First-principles data

defect chalcopyrite zinc thiogallate | PBEsol | density 3.880 g/cm3 | lattice constant a 5.255 Å | length of lattice vector c 10.32 Å [lab value: density 3.8 g/cm³ (thiogallate), a = 5.274, c = 10.44 Å (defect chalcopyrite, 298 K, structure uncertain)]
In₂GaP₃ (space group Imm2, No. 44), under uniaxial strain of -0.8% in the [001] direction | r2SCAN | lowest zone-centre optic mode frequency (negative when imaginary) 71.32 1/cm
FeCo3S8 (space group R-3), -1% biaxial strain in the (0001) plane | HSEsol | magnetic moment per atom 0.25 Bohr magnetons per atom
ordered W₀.₇₅Mo₀.₂₅C (space group Imm2, No. 44), under uniaxial strain of +1.5% in the [100] direction | MACE-MPA-0 (machine-learned potential) | E_strained − E_unstrained 4.220 meV atom⁻¹ | longitudinal stress in uniaxial tension (+) or compression (−) 8.693 GPa